Computed values

[r2SCAN+rVV10 on rev-vdW-DF2 geometries] HfO2(-111) (monoclinic, clean surface), ordered monolayer of the phosphonic acid C6H7O3P (R-PO(OH)2 → RPO3H* + H*, R = phenyl, H* on a surface anion), 2.29 molecules per nm², 1 per cell (remark: this kind of calculation missed its lab check; such changes were mostly too negative; protons moved, so the layer isn't quite the equation's product): ΔΦ (vacuum level shift, no band bending) = -1.38 eV
[r2SCAN+rVV10 on rev-vdW-DF2 geometries] bare Cu(111), ordered monolayer of the alkyne C14H26 (R-C≡CH → RCC* + ½ H2, R = dodecyl), 4.55 molecules per nm², 1 per cell (remark: this kind of calculation missed its lab check; such changes were mostly too negative): work-function modification Δϕ due to the coating = -2.11 eV
[r2SCAN+rVV10 on rev-vdW-DF2 geometries] bare anatase TiO2(101) slab, ordered monolayer of the thiol C11H22S (R-SH → RS* + H*, R = undec-10-enyl, H* on a surface anion), 2.58 molecules per nm², 1 per cell (remark: this kind of calculation missed its lab check; such changes were mostly too negative; protons moved, so the layer isn't quite the equation's product): ΔΦ (vacuum level shift, no band bending) = -1.16 eV
[rev-vdW-DF2] bare Co(0001), ordered monolayer of the thiol C2H6S (R-SH → RS* + ½ H2, R = ethyl), 3.81 molecules per nm², 1 per cell (remark: this kind of calculation missed its lab check; such changes were mostly too negative): work-function modification Δϕ due to the coating = -1.89 eV
[r2SCAN+rVV10 on rev-vdW-DF2 geometries] hydroxylated α-Al2O3(0001), with 15.3 bridging OH per nm², ordered monolayer of the aminosilane C22H49NSi (O-H* + R-SiMe2(NMe2) → O-SiMe2R* + HNMe2, R = octadecyl), 3.41 molecules per nm², 2 per cell (remark: this kind of calculation missed its lab check; such changes were mostly too negative): ΔΦ (vacuum level shift, no band bending) = 0.57 eV
[optB88-vdW on rev-vdW-DF2 geometries] bare Mo(110) surface, ordered monolayer of the phosphonic acid C12H11O3P (R-PO(OH)2 → RPO3H* + ½ H2, R = biphenyl-4-yl), 4.77 molecules per nm², 2 per cell (remark: this kind of calculation missed its lab check; such changes were mostly too negative; noisy by about 0.05 eV): work-function modification Δϕ due to the coating = -2.36 eV
[rev-vdW-DF2] bare Cu2O(111), ordered monolayer of the carboxylic acid C13H10O2 (R-COOH → RCOO* + H*, R = biphenyl-4-yl, H* on a surface anion), 3.23 molecules per nm², 1 per cell (remark: this kind of calculation missed its lab check; such changes were mostly too negative; a non-stoichiometric surface may be more stable; protons moved, so the layer isn't quite the equation's product; includes a rearrangement of the surface): ΔΦ (vacuum level shift, no band bending) = -1.56 eV
[rev-vdW-DF2] bare W(110) surface, ordered monolayer of the thiol C7H8S (R-SH → RS* + ½ H2, R = benzyl), 4.04 molecules per nm², 2 per cell (remark: this kind of calculation missed its lab check; such changes were mostly too negative): work-function modification Δϕ due to the coating = -1.57 eV
[optB88-vdW on rev-vdW-DF2 geometries] bare TiN(100), ordered monolayer of the amine C12H27N (R-NH2 → RNH2*, R = dodecyl), 3.74 molecules per nm², 1 per cell (remark: this kind of calculation missed its lab check; such changes were mostly too negative; noisy by about 0.05 eV): work-function modification Δϕ due to the coating = -1.56 eV